First-principles data

Task: estimate the r2SCAN-D4/SMD//B3LYP-D4 result for the aqueous cleavage of the Zn-O bond of Zn(OH)(H2O)2-OZn(OH)(H2O)2 (a cluster model of an oxide of In, Ga, Zn or Sn, such as IGZO or ITO) by F⁻ (3 additional explicit water molecules, 1 M etchant, pathway in which the metal first binds the incoming group) (remark: this method missed its lab check; the metal has fewer neighbors than in many solids, so may react far more easily than its film; the metal may hold too few waters; ωB97M-V's barriers on metals are below measured ones; forms with a further bridge, which can be much lower, were left out).
Answer: ΔG‡(25 °C, largest rise from reactants or any earlier minimum) 29.5 kJ/mol and log10 of the Eyring rate constant per bond (s⁻¹) at 25 °C and 1 M etchant 7.6

Task: estimate the PBE0-D3(BJ)/SMD//B3LYP-D4 result for Ge–O bond cleavage in Ge(OH)2F-OGe(OH)3 (a cluster model of GeO2) by H3PO4 in aqueous solution (with 3 extra explicit water molecules and 1 M etchant, via an associative route) (remark: this method missed its lab check).
Answer: ΔG‡(25 °C, largest rise from reactants or any earlier minimum) 41.5 kJ/mol and log10 of the Eyring rate constant per bond (s⁻¹) at 25 °C and 1 M etchant 5.5

Q: What does PBE0-D3(BJ)/SMD//B3LYP-D4 give for the reaction of the OH⁻ anion with InCl2(H2O)–SbH2 (model compound for InSb) that cleaves the In–Sb linkage in water (1 M etchant, +3 explicit H2O, hydrolytic cleavage) (remark: this method missed its lab check; the metal has fewer neighbors than in many solids, so may react far more easily than its film; the metal may hold too few waters; ωB97M-V's barriers on metals are below measured ones)?
A: The ΔG‡(25 °C, largest rise from reactants or any earlier minimum) is 127.8 kJ/mol and the log10 of the Eyring rate constant per bond (s⁻¹) at 25 °C and 1 M etchant is -9.6.

Q: What does PBE0-D3(BJ)/SMD//B3LYP-D4 give for the aqueous cleavage of the Ge-S bond of Ge(OH)3-SGeH3 (a cluster model of sulfur-passivated germanium) by H3PO4 (3 further explicit waters, etchant at 1 mol/L, a second alternative to the lowest path found, associative path) (remark: this method missed its lab check)?
A: The ΔG‡(25 °C, largest rise from reactants or any earlier minimum) is 93.2 kJ/mol.

Task: estimate the PBE0-D3(BJ)/SMD//B3LYP-D4 result for the aqueous cleavage of the Si-O bond of Si(OH)3-OCH3 (a cluster model of deposited SiO2) by HF (3 additional explicit waters, etchant concentration 1 mol/L, associative mechanism, alternative to the lowest-energy path located) (remark: this method missed its lab check).
Answer: ΔG‡(25 °C, largest rise from reactants or any earlier minimum) 79.1 kJ/mol

Task: estimate the LC-ωPBE-D3(BJ)/SMD//B3LYP-D4 result for the aqueous cleavage of the Sb-O bond of Sb(OH)2-OSb(OH)2 (a cluster model of the native oxide of a III-V compound of Sb) by HF2⁻ (3 additional explicit waters, etchant concentration 1 mol/L, associative mechanism, alternative to the lowest-energy path located) (remark: this method missed its lab check; rough, as a constrained structure stands in for a saddle).
Answer: ΔG‡(25 °C, largest rise from reactants or any earlier minimum) 32.5 kJ/mol

Task: estimate the r2SCAN-D4/SMD//B3LYP-D4 result for the aqueous cleavage of the Si-O bond of Si(CH3)3-OSi(OH)3 (a cluster model of a silylated oxide or low-k film) by H3PO4 with H3O⁺ (direct mechanism with no adduct intermediate, 3 additional explicit waters, preformed etchant complex at 1 mol/L) (remark: this method missed its lab check).
Answer: ΔG‡(25 °C, largest rise from reactants or any earlier minimum) 99.3 kJ/mol and log10 of the reaction rate per bond in 1/s from the Eyring equation at 25 °C with the preassociated etchant complex at 1 M -4.6

Task: estimate the PBE0-D3(BJ)/SMD//B3LYP-D4 result for the HF2⁻-induced splitting of the Si–N bond of the water-solvated silicon nitride cluster Si(NHSiH3)2F-NHSiH3 (with 3 extra explicit water molecules and 1 M etchant, via an associative route) (remark: this method missed its lab check; ωB97M-V's Si-N barriers are far below those from measured etch rates).
Answer: ΔG‡(25 °C, largest rise from reactants or any earlier minimum) 45.7 kJ/mol and log10 of the Eyring rate constant per bond (s⁻¹) at 25 °C and 1 M etchant 4.8

Task: estimate the ωB97M-V/C-PCM//B3LYP-D4 result for the aqueous cleavage of the Ga-As bond of Ga(OH)2(H2O)-AsH2 (a cluster model of GaAs) by H3PO4 (no further explicit waters, etchant at 1 mol/L, a path on which the metal first binds the new group) (remark: this method missed its lab check; the metal has fewer neighbors than in many solids, so may react far more easily than its film; the metal may hold too few waters; ωB97M-V's barriers on metals are below measured ones).
Answer: ΔG‡(25 °C, largest rise from reactants or any earlier minimum) 85.6 kJ/mol and log10 of the Eyring rate constant per bond (s⁻¹) at 25 °C and 1 M etchant -2.2

Task: estimate the ωB97M-V/C-PCM//B3LYP-D4 result for Sn-O bond breaking by F⁻(aq) in SnO2 modeled as a Sn(OH)3-OSn(OH)3 cluster (1 further explicit water, etchant at 1 mol/L, a path on which the metal first binds the new group) (remark: this method missed its lab check; the metal has fewer neighbors than in many solids, so may react far more easily than its film; the metal may hold too few waters; with so few waters the separated reactants lie too high, so the etchant seems too reactive; ωB97M-V's barriers on metals are below measured ones; forms with a further bridge, which can be much lower, were left out).
Answer: ΔG‡(25 °C, largest rise from reactants or any earlier minimum) 75.5 kJ/mol and log10 of the Eyring rate constant per bond (s⁻¹) at 25 °C and 1 M etchant -0.4

Task: estimate the ωB97M-V/C-PCM//B3LYP-D4 result for the aqueous cleavage of the Sb-O bond of Sb(OH)2-OSb(OH)2 (a cluster model of the native oxide of a III-V compound of Sb) by HF with H3O⁺ (extra explicit H2O: 3, etchant: 1 mol/L, preassociated, mechanism: associative) (remark: this method missed its lab check; rough, as its top isn't a saddle).
Answer: ΔG‡(25 °C, largest rise from reactants or any earlier minimum) 47.7 kJ/mol and log10 of the reaction rate per bond in 1/s from the Eyring equation at 25 °C with the preassociated etchant complex at 1 M 4.4

Q: What does r2SCAN-D4/SMD//B3LYP-D4 give for the Ge–Ge bond-breaking reaction between water and Ge(GeH3)(OH)2-GeH3 (a cluster representing germanium) under aqueous conditions with H3PO4 as the assisting species (3 additional explicit waters, etchant concentration 1 mol/L, direct mechanism with no adduct formation, alternative to the lowest-energy path located) (remark: this method missed its lab check; ωB97M-V's barriers for Ge and SiGe are far above those from measured etch rates)?
A: The ΔG‡(25 °C, largest rise from reactants or any earlier minimum) is 129.3 kJ/mol.

Q: What does r2SCAN-D4/SMD//B3LYP-D4 give for the reaction Si(OH)3-OHf(OH)3 + HF + H3O⁺ (aqueous Si–O cleavage, Hf silicate cluster model) (explicit solvation by 3 extra waters, 1 molar etchant in preassociated form, associative channel, distinct from the lowest channel identified) (remark: this method missed its lab check; the metal has fewer neighbors than in many solids, so may react far more easily than its film; the metal may hold too few waters; forms with a further bridge, which can be much lower, were left out)?
A: The ΔG‡(25 °C, largest rise from reactants or any earlier minimum) is 72.0 kJ/mol.

Task: estimate the ωB97M-V/SMD//B3LYP-D4 result for the aqueous cleavage of the Ge-Si bond of Ge(SiH3)(OH)2-SiH3 (a cluster model of SiGe) by HF (3 further explicit waters, etchant at 1 mol/L, an alternative to the lowest path found, direct path with no adduct) (remark: this method missed its lab check; ωB97M-V's barriers for Ge and SiGe are far above those from measured etch rates).
Answer: ΔG‡(25 °C, largest rise from reactants or any earlier minimum) 149.5 kJ/mol

Task: estimate the LC-ωPBE-D3(BJ)/SMD//B3LYP-D4 result for the aqueous cleavage of the Si-O bond of Si(OH)F2-OSiH3 (a cluster model of SiO2) by HO2⁻ (keeping its O-O bond) (3 further explicit waters, etchant at 1 mol/L, associative path) (remark: this method missed its lab check).
Answer: activation free energy at 25 °C (largest rise from the reactants or any earlier minimum, on or off the pathway) 82.2 kJ/mol and log10 of the Eyring rate constant per bond (s⁻¹) at 25 °C and 1 M etchant -1.6

Task: estimate the r2SCAN-D4/SMD//B3LYP-D4 result for the aqueous-phase reaction of HF with SiH(SiH3)(OH)-SiH3 (Si cluster model) that breaks the Si-Si bond (with 3 extra explicit water molecules and 1 M etchant, via an associative route) (remark: this method missed its lab check).
Answer: ΔG‡(25 °C, largest rise from reactants or any earlier minimum) 86.8 kJ/mol and log10 of the Eyring rate constant per bond (s⁻¹) at 25 °C and 1 M etchant -2.4

Task: estimate the DLPNO-CCSD(T)/CBS//B3LYP-D4 plus ωB97M-V/SMD solvation result for the aqueous cleavage of the B-O bond of [BF2(OH)-OH]⁻ by HF (3 further explicit waters, etchant at 1 mol/L, dissociative path) (remark: this method missed its lab check; rough, as its top isn't a saddle).
Answer: ΔG‡(25 °C, largest rise from reactants or any earlier minimum) 62.6 kJ/mol and log10 of the Eyring rate constant per bond (s⁻¹) at 25 °C and 1 M etchant 1.8

Task: estimate the r2SCAN-D4/SMD//B3LYP-D4 result for the aqueous cleavage of the Si-O bond of Si(OSiH3)2(SiH3)-OSiH3 (a cluster model of silicon's native oxide) by water (in neat water with 3 additional explicit waters, associative route) (remark: this method missed its lab check).
Answer: ΔG‡(25 °C, largest rise from reactants or any earlier minimum) 81.8 kJ/mol and log10(k_Eyring/s⁻¹) per bond at 25 °C in pure water -1.5

Q: What does LC-ωPBE-D3(BJ)/SMD//B3LYP-D4 give for the aqueous cleavage of the Si-N bond of SiH3-NHSiH3 (a cluster model of hydrogen-rich nitride or polysilazane) by water (3 further explicit waters, in pure water, associative path) (remark: this method missed its lab check; ωB97M-V's Si-N barriers are far below those from measured etch rates)?
A: The ΔG‡(25 °C, largest rise from reactants or any earlier minimum) is 92.3 kJ/mol and the log10(k_Eyring/s⁻¹) per bond at 25 °C in pure water is -3.4.

Task: estimate the LC-ωPBE-D3(BJ)/SMD//B3LYP-D4 result for the aqueous cleavage of the Si-C bond of Si(OSiH3)(OH)2-CH3 (a cluster model of a low-k organosilicate) by OH⁻ (3 further explicit waters, etchant at 1 mol/L, associative path) (remark: this method missed its lab check; B3LYP-D4 and ωB97M-V disagree, so the saddle may be misplaced).
Answer: ΔG‡(25 °C, largest rise from reactants or any earlier minimum) 138.5 kJ/mol and log10 of the Eyring rate constant per bond (s⁻¹) at 25 °C and 1 M etchant -11.5

Task: estimate the ωB97M-V/C-PCM//B3LYP-D4 result for the aqueous cleavage of the Si-O bond of Si(OH)3-OAl(OH)3⁻ (a cluster model of a silicate of Al) by HF2⁻ (with 3 extra explicit water molecules and 1 M etchant, via an associative route) (remark: this method missed its lab check; continuum solvation is poor at so high a charge; the metal has fewer neighbors than in many solids, so may react far more easily than its film; the metal may hold too few waters; forms with a further bridge, which can be much lower, were left out).
Answer: ΔG‡(25 °C, largest rise from reactants or any earlier minimum) 58.8 kJ/mol and log10 of the Eyring rate constant per bond (s⁻¹) at 25 °C and 1 M etchant 2.5

Task: estimate the ωB97M-V/C-PCM//B3LYP-D4 result for the oxidation of the Si-Si bond in the silicon cluster model Si(OH)3-SiH3 by H2O2 in aqueous solution (1 M etchant, 6 extra explicit solvent waters, competing path to the lowest found, oxidation in multiple steps) (remark: this method missed its lab check).
Answer: ΔG‡(25 °C, largest rise from reactants or any earlier minimum) 101.2 kJ/mol

Q: What does LC-ωPBE-D3(BJ)/SMD//B3LYP-D4 give for the aqueous oxidation of the Si-Si bond of Si(OSiH3)3-SiH3 (a cluster model of silicon under its native oxide) by peracetic acid (3 further explicit waters, etchant at 1 mol/L, multistep oxidation) (remark: this method missed its lab check)?
A: The ΔG‡(25 °C, largest rise from reactants or any earlier minimum) is 100.3 kJ/mol and the log10 of the Eyring rate constant per bond (s⁻¹) at 25 °C and 1 M etchant is -4.8.

Task: estimate the ωB97M-V/SMD//B3LYP-D4 result for the wet-etch step in which aqueous NH3 cleaves the Si-H bond on silicon (modeled as the cluster Si(SiH3)3-H) (3 additional explicit waters, etchant concentration 1 mol/L, direct mechanism with no adduct formation, alternative to the lowest-energy path located) (remark: this method missed its lab check).
Answer: ΔG‡(25 °C, largest rise from reactants or any earlier minimum) 164.0 kJ/mol

Task: estimate the PBE0-D3(BJ)/SMD//B3LYP-D4 result for the aqueous cleavage of the Si-O bond of Si(CH3)(OH)2-OSi(OH)3 (a cluster model of a low-k organosilicate) by HF with H3O⁺ (3 further explicit waters, etchant at 1 mol/L, its parts already together, an alternative to the lowest path found, associative path) (remark: this method missed its lab check).
Answer: ΔG‡(25 °C, largest rise from reactants or any earlier minimum) 66.7 kJ/mol

Task: estimate the ωB97M-V/C-PCM//B3LYP-D4 result for the reaction of the HF2⁻ anion with GeF3–OGe(OH)3 (model compound for GeO2) that cleaves the Ge–O linkage in water (with 3 extra explicit water molecules and 1 M etchant, via an associative route) (remark: this method missed its lab check).
Answer: activation free energy at 25 °C (largest rise from the reactants or any earlier minimum, on or off the pathway) 38.3 kJ/mol and log10 of the Eyring rate constant per bond (s⁻¹) at 25 °C and 1 M etchant 6.1

Q: What does PBE0-D3(BJ)/SMD//B3LYP-D4 give for H3O⁺-assisted HF attack on SiH2(NH2)–NHSiH3 (molecular model of hydrogen-rich SiN_x or polysilazane) in water with cleavage of the Si–N bond (explicit solvation by 3 extra waters, 1 molar etchant in preassociated form, associative channel, distinct from the lowest channel identified) (remark: this method missed its lab check; rough, as a constrained structure stands in for a saddle; ωB97M-V's Si-N barriers are far below those from measured etch rates)?
A: The ΔG‡(25 °C, largest rise from reactants or any earlier minimum) is 25.5 kJ/mol.

Task: estimate the PBE0-D3(BJ)/SMD//B3LYP-D4 result for Ge-Si bond oxidation by HO2⁻(aq) (Ge(OSiH3)3-SiH3 cluster, model for SiGe under native oxide) (1 M etchant, 3 extra explicit solvent waters, competing path to the lowest found, oxidation in multiple steps) (remark: this method missed its lab check; rough, as a constrained structure stands in for a saddle; the vibrations don't confirm a saddle; ωB97M-V's barriers for Ge and SiGe are far above those from measured etch rates).
Answer: ΔG‡(25 °C, largest rise from reactants or any earlier minimum) 62.9 kJ/mol

Task: estimate the ωB97M-V/SMD//B3LYP-D4 result for the aluminum silicate model compound Si(OH)3-OAl(OH)2(H2O) undergoing Si–O cleavage by OH⁻ in aqueous medium (with 3 extra explicit water molecules and 1 M etchant, via an associative route) (remark: this method missed its lab check; the metal has fewer neighbors than in many solids, so may react far more easily than its film; the metal may hold too few waters; forms with a further bridge, which can be much lower, were left out).
Answer: ΔG‡(25 °C, largest rise from reactants or any earlier minimum) 113.1 kJ/mol and log10 of the Eyring rate constant per bond (s⁻¹) at 25 °C and 1 M etchant -7.0

Task: estimate the ωB97M-V/C-PCM//B3LYP-D4 result for the aqueous cleavage of the In-O bond of In(OH)2(H2O)-OGa(OH)2(H2O) (a cluster model of an oxide of In, Ga, Zn or Sn, such as IGZO or ITO) by HF2⁻ (3 additional explicit water molecules, 1 M etchant, pathway in which the metal first binds the incoming group) (remark: this method missed its lab check; the metal has fewer neighbors than in many solids, so may react far more easily than its film; the metal may hold too few waters; ωB97M-V's barriers on metals are below measured ones; forms with a further bridge, which can be much lower, were left out).
Answer: ΔG‡(25 °C, largest rise from reactants or any earlier minimum) 52.4 kJ/mol and log10 of the Eyring rate constant per bond (s⁻¹) at 25 °C and 1 M etchant 3.6

Task: estimate the ωB97M-V/C-PCM//B3LYP-D4 result for the aqueous cleavage of the Si-Si bond of SiH-Si across the dimer of a nine-atom cage cut from Si(100) and capped with H (a cluster model of silicon) by HF (direct mechanism with no adduct intermediate, 3 additional explicit waters, etchant concentration 1 mol/L) (remark: this method missed its lab check; rough, as its top isn't a saddle).
Answer: ΔG‡(25 °C, largest rise from reactants or any earlier minimum) 109.8 kJ/mol and log10 of the Eyring rate constant per bond (s⁻¹) at 25 °C and 1 M etchant -6.4

Task: estimate the ωB97M-V/SMD//B3LYP-D4 result for the aqueous cleavage of the Ge-F bond of [GeF5-F]²⁻ by water (helped by HF) (3 further explicit waters, etchant at 1 mol/L, an alternative to the lowest path found, dissociative path) (remark: this method missed its lab check; continuum solvation is poor at so high a charge).
Answer: ΔG‡(25 °C, largest rise from reactants or any earlier minimum) 85.5 kJ/mol